Calculated properties

| Compound | Symmetry | Case | Theory | Remark | Result |
|---|---|---|---|---|---|
| TiTcGa | I4mm, tetragonal | (110) surface | RPBE | - | adsorption energy of H by RPBE -0.72 eV; adsorption energy of S by RPBE -2.20 eV; adsorption energy of H less that of S by RPBE 1.48 eV |
| Hg$_{3}$CdTe$_{4}$ | P$\bar{4}$3m, cubic | (100) surface | RPBE | relaxed again to a volume 11% larger than its try's | adsorption energy of H by RPBE 0.98 eV |
| Nb$_{3}$Mo | Fm$\bar{3}$m, cubic | (110) surface | RPBE | - | adsorption energy of H by RPBE -0.78 eV; adsorption energy of S by RPBE -2.94 eV; adsorption energy of H less that of S by RPBE 2.16 eV |
| AcMg$_{4}$Pd$_{2}$ | P4$_{2}$/mnm, tetragonal | - | RPBE | - | adsorption energy of H by RPBE -0.48 eV; adsorption energy of CO by RPBE -0.786 eV; adsorption energy of H less that of CO by RPBE 0.31 eV |
| ZrB | R$\bar{3}$m, rhombohedral | (0001) surface | RPBE | - | adsorption energy of H by RPBE -1.06 eV |
| FeCo$_{7}$ | Fm$\bar{3}$m, cubic | (111) surface | RPBE | - | adsorption energy of H by RPBE -0.49 eV; adsorption energy of O by RPBE -0.13 eV; adsorption energy of H less that of O by RPBE -0.36 eV |
| TiV$_{3}$C$_{2}$As$_{2}$ | P3m1, trigonal | (0001) surface | RPBE | - | adsorption energy of H by RPBE -0.61 eV |
| Zr3Sn4Sb2 | C2 | (001) surface, slab: large | RPBE | - | adsorption energy of H by RPBE 0.00 eV |
| Hg$_{2}$TeS | R3m, rhombohedral | (11$\bar{2}$0) surface | RPBE | relaxed again to a volume 11% larger than its try's | adsorption energy of H by RPBE 0.28 eV |
| Ni$_{5}$Si$_{2}$ | P4/mmm, tetragonal | (112) surface | RPBE | - | adsorption energy of H by RPBE -0.78 eV; adsorption energy of OH by RPBE -0.27 eV; adsorption energy of H less that of OH by RPBE -0.51 eV |
| HfMoN | P4/nmm, tetragonal | (001) surface | RPBE | - | adsorption energy of H by RPBE 0.44 eV |
| YCoGe | Pnma, orthorhombic | (101) surface | RPBE | - | adsorption energy of H by RPBE -0.87 eV; adsorption energy of OH by RPBE -1.67 eV; adsorption energy of H less that of OH by RPBE 0.80 eV |